Ru$_{3}$V$_{2}$Zn (P4/mmm), $\mathrm{Cu_{Ru}}$ center (next to 6 Ru and 8 V), 1-in-12 replacement / optPBE-vdW (remark: doubtful: it includes the strain energy of another functional's geometry) / substitutional energy: 0.61 eV
Al$_{4}$Pd$_{9}$Pt (P1), far configuration / r2SCAN+D3(BJ) (remark: doubtful: it includes the strain energy of another functional's geometry) / energy change ΔE on forming the pair from isolated defects: 0.162 eV
ordered In$_{0.2}$Ga$_{0.8}$Sb (I$\bar{4}$) / PBEsol / VRH shear modulus G: 28.15 GPa / modulus of elasticity (Hill average): 70.93 GPa / C$_{11}$: 81.23 GPa / C$_{12}$: 30.20 GPa / C$_{13}$: 36.08 GPa / C$_{33}$: 75.86 GPa
ordered Hg$_{0.2}$Zn$_{0.8}$S$_{0.2}$Te$_{0.7}$Se$_{0.1}$ (C2) / Stillinger-Weber (force field) / average volume per atom: 26.9 Å³/atom
InSSbSn (11$\bar{2}$0) surface (R3m), 4.8 Å thick layer / HISS+SOC / calculated band gap E$_{g}$: 1.67 eV
GeSe2 (Fdd2), Sc substituting for Ge (site 1 of 2), 1 in 12 / PBEsol (remark: doubtful) / net magnetic moment of the simulation cell (spin only): 0.108 μ_B / largest atomic spin magnetic moment: 0.017 μ_B
strontium monoaluminate (Ama2), $\mathrm{N_{O}}$ center (site 1 of 3), with 12.5% nitrogen / mBEEF / calculated HOMO-LUMO energy gap ΔE$_{HL}$: 1.310 eV
ordered In$_{0.5}$Ga$_{0.5}$S (0 1 0) surface (P2$_{1}$/m), 11.0 Å thick layer / LDA / CBM depth below vacuum: 3.82 eV
La$_{6}$P$_{5}$S (0 1 0) surface (C2/m), 18.9 Å thick layer / r2SCAN+D4 / workfunction: 2.86 eV
Ag$_{3}$Pt$_{3}$Te$_{8}$ (R$\bar{3}$m), $\mathrm{Te_{Ag}}^{0}$ center (6-fold site), 28-atom cell, chemical potentials of the pure elements / r2SCAN+D3(BJ)-ATM (remark: doubtful) / defect formation energy: 0.50 eV
FeTa$_{3}$W$_{2}$ (P4/mmm), $\mathrm{Fe_{Ta}}^{0}$ center (8-fold site), 24-atom cell, chemical potentials of the pure elements / MS-B86bl (remark: doubtful: it includes the strain energy of another functional's geometry) / defect formation energy: 1.39 eV
Ag$_{2}$Na$_{2}$Se$_{4}$Th (C2/m) / PBEsol / lowest zone-centre optic mode frequency (negative when imaginary): 51.42 cm-1
Cr$_{3}$CsRb$_{2}$Se$_{6}$ (Cm) / r2SCANh / largest atomic spin magnetic moment: 3.195 μ_B / energy of mixing ΔE$_{mix}$ (reference states: RbCrSe$_{2}$ and CsCrSe$_{2}$, both in space group R3m): 4.292 meV per atom
ordered Sc$_{0.25}$In$_{0.5}$Al$_{0.25}$N (Amm2), $\mathrm{Hf_{Sc}}$ center, 1-in-4 replacement / optB86b-vdW (remark: doubtful: it includes the strain energy of another functional's geometry) / substitutional energy: 0.39 eV
ordered Mg$_{0.4}$Cd$_{0.2}$Zn$_{0.4}$Se (1 0 0) surface (Imm2), 4.1 Å thick layer / r2SCAN+D3(BJ) / CBM depth below vacuum: 3.23 eV
BiSbSeTe$_{2}$ (R$\bar{3}$m), 2D sheet, 3 layers thick / PBEsol+D3 / harmonic mean of the directional hole effective masses: 0.388 mₑ